Calculated properties

r2SCAN meta-GGA run on tetragonal V2FePd (No. 123) finished: imaginary part of the interband dielectric function at 0.5 eV = 70, imaginary part of the interband dielectric function at 0.75 eV = 74, imaginary part of the interband dielectric function at 1 eV = 58, imaginary part of the interband dielectric function at 1.25 eV = 52, imaginary part of the interband dielectric function at 1.5 eV = 46, imaginary part of the interband dielectric function at 2 eV = 28
r2SCAN meta-GGA run on tetragonal ThZn4Ga3 (No. 123) finished: imaginary part of the interband dielectric function at 0.5 eV = 68, imaginary part of the interband dielectric function at 0.75 eV = 50, imaginary part of the interband dielectric function at 1 eV = 29, imaginary part of the interband dielectric function at 1.25 eV = 23, imaginary part of the interband dielectric function at 1.5 eV = 23, imaginary part of the interband dielectric function at 2 eV = 25